Simulation summary

Formula & Symmetry & Theory & Result \\
\hline
Hf$_{4}$NbGa$_{3}$ & #140 & r²SCAN & absolute value of eQV_zz/h at the niobium nucleus 60.8 MHz; highest Nb NQR frequency 10.1 MHz \\
BaPd$_{2}$SnSb & #129 & r²SCAN & Bader volume averaged over Ba sites 26.2 Å^3; Bader volume averaged over Pd sites 23.4 Å^3; Bader volume averaged over Sn sites 24.6 Å^3; Bader volume averaged over Sb sites 26.1 Å^3 \\
Mg$_{4}$Cu$_{2}$Ga$_{3}$ & #12 & r²SCAN & L* 85; colour parameter a* 0.00; CIELAB b* -2; CIELAB chroma C* 2 \\
Au$_{3}$ZnGa$_{2}$ & #59 & r²SCAN & G 36.3 GPa; elastic modulus (E) 97.3 GPa; Poisson ratio 0.34; crystal density 13 g cm⁻³; bulk modulus 95.8 GPa; Ranganathan–Ostoja-Starzewski anisotropy index 2.2 \\
Nb$_{2}$Fe$_{3}$Pt & #194 & r²SCAN & n(Nb 4d) per atom summed over filled states 4.4; niobium 4d band centre (filled states only, Fermi level at zero) -2.28 eV; n(Fe 3d) per atom summed over filled states 6.7; iron 3d band centre (filled states only, Fermi level at zero) -2.91 eV; n(Pt 5d) per atom summed over filled states 8.8; platinum 5d band centre (filled states only, Fermi level at zero) -4.65 eV \\
C12H8CuIN4 & P-1 & r²SCAN+rVV10 & convex hull distance ΔE$_{hull}$ 280 meV per atom; cohesive energy 5.15 eV per atom; crystal density 2.15 g cm⁻³; heat of formation with spin-orbit effects included 0.082 eV per atom \\
LaMg$_{2}$NbN$_{4}$ & #31 & r²SCAN & conduction-band effective mass along a 0.51 m0; electron effective mass along [001] 0.87 m0; electron effective mass along [010] 0.92 m0 \\
LaRuIrB2 & I-4m2 & r²SCAN & n(Ir 5d) per atom summed over filled states 7.8; iridium 5d band centre (filled states only, Fermi level at zero) -3.75 eV; n(B 2p) per atom summed over filled states 2.4; boron 2p band centre (filled states only, Fermi level at zero) -3.70 eV \\
TiNbFeCo & #216 & r²SCAN & magnetization M 0.48 μB/atom \\
TiMoZn$_{6}$ & #123 & r²SCAN & absolute value of eQV_zz/h at the molybdenum nucleus 1.89 MHz; highest Mo NQR frequency 0.567 MHz \\
K$_{3}$Ta$_{2}$MoO$_{9}$ & #12 & r²SCAN+U & volume per atom 12.6 Å³ per atom \\
CuInSn4 & C2/c & r²SCAN & ω$_{p}$ 5.73 eV; √⟨v_F²⟩ 8.68 ×10⁵ m/s; ρ·λ 14.0 ×10⁻¹⁶ Ω m²; lowest Drude plasma frequency 5.14 eV; max. plasma freq. 6.51 eV; ρλ along the most favorable axis 11.3 ×10⁻¹⁶ Ω m² \\